Computed values

Formula, Space group, System, Method, Remark, Surface energy [J/m^2]
(100)-oriented Sr4BiTe2Br surface, "I4/mmm, tetragonal", thickness t = 13.2 Å, HSE06 hybrid DFT, -, 0.3
(010)-oriented CoSi surface, "P21/c, monoclinic", thickness t = 8.7 Å, HSE06 hybrid DFT, doubtful: it includes the strain energy of another functional's geometry, 2.3
(0001)-oriented Al4HfZr2C6 surface, "R-3m, rhombohedral", thickness t = 16.3 Å, HSE06 hybrid DFT, doubtful: it includes the strain energy of another functional's geometry, 1.1
Ga5P3As2, C2, "(100) surface, 17.5 Å film", PET-OMat-S (machine-learned potential), -, 1.0
(10-10)-oriented HfMoAs surface, "P-62m, hexagonal", thickness t = 18.3 Å, DFT (PBEsol), -, 2.3
(100)-oriented LuFe4Ge2 surface, "P42/mnm, tetragonal", thickness t = 3.5 Å, HSE06 hybrid DFT, doubtful: it includes the strain energy of another functional's geometry, 1.6
(001)-oriented CoPd2Ni5 surface, "Immm, orthorhombic", thickness t = 22.5 Å, DFT (PBEsol), -, 2.4
(001)-oriented TiMoSi surface, "Pnma, orthorhombic", thickness t = 12.0 Å, r²SCAN+D3(BJ)-ATM, doubtful: it includes the strain energy of another functional's geometry, 2.8
TaRh, P4/mmm, "(101) surface, 13.7 Å film", HISS+SOC, doubtful: it includes the strain energy of another functional's geometry, 2.4
(110)-oriented Ba2HoTaO6 surface, "Fm-3m, cubic", thickness t = 11.9 Å, PET-OMat-S (machine-learned potential), -, 1.2
(111)-oriented Ti3Ga surface, "Pm-3m, cubic", thickness t = 13.7 Å, HISS, doubtful: it includes the strain energy of another functional's geometry, 2.1
CdZn2S2Se, R3m, "(11-20) surface, 7.9 Å film", DFT (PBEsol), -, 0.3
(100)-oriented MgAg2GeTe4 surface, "I-42m, tetragonal", thickness t = 12.7 Å, SevenNet-l3i5 (machine-learned potential), -, 0.3
(001)-oriented oP10-CrB4 surface, -, thickness t = 5.7 Å, BEEF-vdW, doubtful: it includes the strain energy of another functional's geometry, 3.3
CoNi3, Imm2, "(100) surface, 4.9 Å film", MEAM (force field), -, 2.0
(10-10)-oriented CoAl5 surface, "P-3m1, trigonal", thickness t = 12.1 Å, HSE06 hybrid DFT, doubtful: it includes the strain energy of another functional's geometry, 1.0